Compound & Case & Theory & Remark & Result \\
\hline
fcc Cu(111) / 7 atomic planes of N-terminated WC-type TaN(0001) / fcc Cu(111) junction & listed from the bottom up, matched at 4:3:4 surface cells, strained by up to 0.4%, each crystal's close-packed rows turned from the last one's by 30° then 30°, the two leads twinned & RPBE & the same calculation in r2SCAN missed its lab check; an idealized interface & work of adhesion (between the TaN and the upper Cu) 1.20 J/m² \\
amorphous SiO2 surface with an OH density of 4.1 nm⁻² & reaction O-[C6H15Si]* + Ru(EtCp)2 → O-Ru(EtCp)* + [C6H15Si]EtCp (Ru(EtCp)2 = bis(ethylcyclopentadienyl)ruthenium) at a full inhibitor layer of butyl(dimethylamino)dimethylsilane (bound by SiMe2(nBu)(NMe2) + H* → SiC6H15* + C2H7N; 2.1 per nm²), 1.45 nm² cell, gas at 10 Pa & transition-state theory on rev-vdW-DF2//r2SCAN+rVV10 & not checked against measurements; from a constrained structure, not a true saddle; one patch of a glass that a learned potential made; the slab has a lower form; with estimated vibrations & log10 of the rate constant of the reaction from the adsorbed state in s⁻¹ (250 °C) -30.3 \\
Ni(100) slab, initially bare, with S surface coverage of 1.0 atoms per square nanometre & reaction H2S(g) → S(surface) + H2(g), 0.96 nm² cell & rev-vdW-DF2//r2SCAN+rVV10 & r2SCAN+rVV10 missed its lab check & mean reaction energy (from zero up to this coverage) -2.80 eV \\
beta-N4Si3 & Ge-on-N substitution, on the N site with 3 Si neighbours at a mean 1.73 Å, net spin 1 μB at charge +2 and 0 μB at charge +1 & HSE06 & one charge is never the lowest (negative U) & mass-weighted displacement ΔQ between the charge states (+2/+1) 1.27 amu^½ Å; largest displacement of an atom between the charge states (+2/+1) 0.11 Å \\